Heusler Ru2MnGa (Fm-3m): calculated and measured properties

### Lattice constant a
| source | value | notes |
|---|---|---|
| measured | 5.992 Å | L21, 298 K |
| rev-vdW-DF2 | 5.956 Å | calculated |
| revPBE | 6.017 Å | calculated |
| optB86b-vdW | 5.951 Å | calculated |
| AM05 | 5.905 Å | calculated |
| DFT-PBEsol | 5.912 Å | calculated |
| r2SCANh | 5.962 Å | calculated |
| DFT-PBE | 5.987 Å | calculated |
| vdW-DF3-opt2 | 5.949 Å | calculated |
| PBE0 | 5.979 Å | calculated |
| DFT (LDA) | 5.863 Å | calculated |
| DFT (r2SCAN) | 5.96 Å | calculated |
| r2SCAN+rVV10 | 5.94 Å | calculated |
| SCAN | 5.928 Å | calculated |
| hybrid DFT (HSE06) | 5.983 Å | calculated |